Simulation summary

[HSE] HfSe4Sn, atomically thin sheet (remark: doubtful: the gap is so narrow that the bands may be crossed or inverted): calculated band gap = 0.12 eV
[GGA-PBEsol] Co5Pt3SiGe3 (P3m1): density = 12.31 g/cm³, mean distance to the nearest neighbour = 2.385 Å, lattice constant a = 3.972 Å, lattice constant c = 11.12 Å, mean distance from the Pt site to its first shell of neighbours = 2.758 Å
[GGA-PBEsol] C2In2Mn3Re3 (P-4m2) (remark: not the ground state): density of states within about 0.2 eV of the Fermi level = 0.782 states/eV per atom, spin polarisation near the Fermi level = -13.01 %, largest spin moment on one atom = 1.978 μB
[GGA-PBE] AlN3Sc2 (I4/mmm), under biaxial strain of -2.4% in the (110) plane: lattice constant a = 3.114 Å, lattice constant c = 12.76 Å, density = 4.271 g/cm³, mean distance to the nearest neighbour = 2.059 Å, shortest distance from Al to its first shell of neighbours = 2.034 Å, longest distance from Al to its first shell of neighbours = 2.246 Å